First-principles data

When the gas-phase dissociation PH2Cl⁻ → PH2⁻ + Cl is calculated with ωB97M-V//ωB97X-D3(BJ) (remark: not checked against measurements), the ΔE_diss(0 K) is 2.77 eV.
We ran ωB97M-V//ωB97X-D3(BJ) on the gas-phase dissociation InCl2(PH3)⁺ → InCl2⁺ + PH3 (remark: not checked against measurements) and found that its ΔE_diss(0 K) is 1.53 eV.
When the gas-phase dissociation GeFBr2⁻ → GeFBr + Br⁻ is calculated with ωB97M-V//ωB97X-D3(BJ) (remark: not checked against measurements), the ΔE_diss(0 K) is 1.83 eV.
When the gas-phase dissociation AlMePh⁺ → AlPh⁺ + CH3 is calculated with ωB97M-V//ωB97X-D3(BJ) (remark: not checked against measurements), the ΔE_diss(0 K) is 3.41 eV.
We ran ωB97M-V//ωB97X-D3(BJ) on the gas-phase dissociation SiH3(OPh)⁻ → SiH3⁻ + OPh (remark: not checked against measurements; the ion is at best metastable) and found that its ΔE_diss(0 K) is 1.75 eV.
We ran ωB97M-V//ωB97X-D3(BJ) on the gas-phase dissociation HfMe4⁺ → HfMe3 + CH3⁺ (remark: not checked against measurements) and found that its ΔE_diss(0 K) is 4.52 eV.
We ran ωB97M-V//ωB97X-D3(BJ) on the gas-phase dissociation GeCl2(SMe2)⁺ → GeCl(SMe2)⁺ + Cl (remark: not checked against measurements) and found that its ΔE_diss(0 K) is 1.89 eV.
We ran ωB97M-V//ωB97X-D3(BJ) on the I⁻ + SnH₂I dissociation channel of isolated SnH₂I₂⁻ (remark: not checked against measurements) and found that its ΔE_diss(0 K) is 1.43 eV.
When the gas-phase dissociation CF3CH=CHF⁻ → CF3CCHF⁻ + H (parent molecule: (E)-1,3,3,3-tetrafluoropropene) is calculated with ωB97M-V//ωB97X-D3(BJ) (remark: not checked against measurements; the ion is at best metastable), the ΔE_diss(0 K) is 1.92 eV.
We ran ωB97M-V//ωB97X-D3(BJ) on the gas-phase dissociation MoCl(NMe2)⁺ → MoCl + NMe2⁺ (remark: not checked against measurements; unsure, as CCSD(T) disagrees; a ground state's spin is unsure; the ion is taken intact, though it has a lower isomer) and found that its ΔE_diss(0 K) is 4.84 eV.
We ran ωB97M-V//ωB97X-D3(BJ) on the gas-phase dissociation GaCl2(dmae)⁻ (rearranged) → GaCl2⁻ + dmae (dmae: 2-dimethylaminoethoxo) (remark: not checked against measurements) and found that its ΔE_diss(0 K) is 2.07 eV.
When the gas-phase dissociation FeCpCl⁻ → FeCp + Cl⁻ is calculated with ωB97M-V//ωB97X-D3(BJ) (remark: not checked against measurements; a ground state's spin is unsure), the ΔE_diss(0 K) is 2.59 eV.